Computed values

[DFT-PBE] AlB2 (P6/mmm), (11-20) surface, 7.5 Å film: surface energy = 2.11 J/m²
[PET-MAD-S 1.6 (machine-learned potential)] zinc-blende GaSb (F-43m): volume = 28.9 Å³ per atom
[DFT-PBEsol] ScAlTaVO8 (I-4, tetragonal): volume = 10.0 Å³ per atom
[DFT-PBEsol] Hf4TaC5 (I4/m, tetragonal): density of states within about 0.4 eV of the Fermi level = 0.187 states/eV per atom
[PBE+D3] Ga2SeS (P3m1, trigonal), 2D sheet, 2 layers (remark: doubtful): ionization potential = 5.76 eV
[DFT-r2SCAN] TiHfCN (R3m, rhombohedral), neutral C(N), 28-atom cell: density of states within about 0.4 eV of the Fermi level = 0.273 states/eV per atom
[vdW-DF-C09] (0001)-oriented Ba3GaN3 surface (P63/m, hexagonal), 11.4 Å film (remark: doubtful: it includes the strain energy of another functional's geometry): surface energy = 0.67 J/m²
[LAK] (010)-oriented TaNbAs2 surface (Imm2, orthorhombic), 3.4 Å film: ionization potential = 4.94 eV
[DFT-PBEsol] TaSiC2 (P63mc, hexagonal), P(C) (next to 3 Si and 1 Ta), 1 in 16: lattice constant a = 3.212 Å, lattice constant c = 11.19 Å, mean distance from the doped site to its 4 nearest neighbours = 2.258 Å, change in volume per atom = 2.871 %
[DFT-PBEsol] GaAl5N6 (P3m1, trigonal), C(N) (site 5 of 6), 1 in 24: lattice constant a = 3.109 Å, lattice constant c = 15.31 Å, mean distance from the doped site to its 4 nearest neighbours = 1.948 Å, change in volume per atom = 0.514 %
[WC] PdSi (P213), (001) surface, 7.3 Å film: work function = 4.65 eV
[PET-OMAD-S (machine-learned potential)] TiSnSe4 (Imma): formation energy = -0.69 eV per atom
[DFT-r2SCAN] Sc3In2AlN6 (P4mm), neutral Sc vacancy (site 2 of 3), 48-atom cell: mean outward shift of the defect site's first shell of neighbours = 0.150 Å, largest shift of a host atom = 0.234 Å
[DFT-PBE] Ag2AlIn (Pmm2, orthorhombic) (remark: doubtful): energy of mixing from AgAl and AgIn in the P-6m2 structure = 31.92 meV/atom
[SevenNet-l3i5 (machine-learned potential)] PtCoNi2Al4 (P4mm, tetragonal): volume = 12.6 Å³ per atom
[PET-OMat-S (machine-learned potential)] Co2AlFe (P4/mmm, tetragonal): volume = 11.5 Å³ per atom